SOGGA run on CsScTe2 (space group #40) finished: average electron effective mass = 1.77 mₑ
PBEsol run on Ga5P4Sb (space group #119) finished: average electron effective mass = 0.13 mₑ
r2SCAN+D3(BJ) run on AsBi3Se3Te3 (space group #160) finished: average electron effective mass = 0.13 mₑ
r2SCAN+D3(BJ) run on InGaAl2O6 (space group R3m) finished: average electron effective mass = 0.33 mₑ
r2SCAN run on CuGaSnTe4 (space group #82) finished: average electron effective mass = 0.40 mₑ
GLLB-SC run on Ba3GeSe5 (space group #140) finished: average electron effective mass = 0.60 mₑ
r2SCAN run on Mg2Si2PAs3 (space group C2) finished: average electron effective mass = 0.35 mₑ
PBEsol run on MgS3TeZn3 (space group #31) finished: average electron effective mass = 0.17 mₑ
HSE06 run on Ag2PdF3Br (space group Amm2) finished: average electron effective mass = 0.80 mₑ
mBEEF run on Pb2Sb2O4IBr (space group Pm) finished: average electron effective mass = 0.81 mₑ
HSE06 run on AlCa2O6Ta (space group #225) finished: average electron effective mass = 0.75 mₑ
WC run on As3Ir4SbSe4 (space group #146) (remark: doubtful) finished: average electron effective mass = 0.81 mₑ
PBEsol run on As2Na2Th (space group #164) finished: average electron effective mass = 0.52 mₑ
optB88-vdW run on GaInS3 (space group #11) (remark: doubtful) finished: average electron effective mass = 0.44 mₑ
r2SCAN-L run on CdO6TeZn2 (space group #146) finished: average electron effective mass = 0.22 mₑ
PBEsol run on CaZnHf2O6 (space group Imm2) finished: average electron effective mass = 0.44 mₑ
r2SCAN run on Br5IInRb2Sc (space group #1) (remark: doubtful) finished: average electron effective mass = 1.24 mₑ
r2SCAN+rVV10 run on CdCu2S3SeSi (space group #8) finished: average electron effective mass = 0.19 mₑ
EV93 run on AlHg2KS4 (space group #23) finished: average electron effective mass = 0.33 mₑ
PBEsol run on AsCu3KPRb2 (space group #160) finished: average electron effective mass = 0.44 mₑ
WC run on As4BeGeSiZn (space group #82) finished: average electron effective mass = 0.31 mₑ
PBEsol run on Rb2CsNbO4 (space group I-42m) finished: average electron effective mass = 0.52 mₑ
PBEsol run on HfAuAl (space group F-43m) finished: average electron effective mass = 0.31 mₑ
PBEsol+D3(BJ) run on Ga2SSe3Zn (space group #1) finished: average electron effective mass = 0.15 mₑ
PBEsol run on GaGeKS3Se (space group #1) finished: average electron effective mass = 0.51 mₑ
r2SCAN+D3(BJ)-ATM run on Cs2Se4TaTl (space group #121) finished: average electron effective mass = 1.01 mₑ
PBEsol run on IrLiS2 (space group #164) (remark: doubtful) finished: average electron effective mass = 0.42 mₑ
WC run on SrInAs (space group P3m1) finished: average electron effective mass = 0.20 mₑ
r2SCAN run on Al2Ca3GaNbO14Si2 (space group #5) (remark: doubtful) finished: average electron effective mass = 2.43 mₑ
PBEsol run on Mg2BN2I (space group C2/c) finished: average electron effective mass = 0.29 mₑ
rVV10 run on MgS4W (space group #15) finished: average electron effective mass = 0.82 mₑ
r2SCAN+D3(BJ) run on HSeTeY (space group #6) finished: average electron effective mass = 0.75 mₑ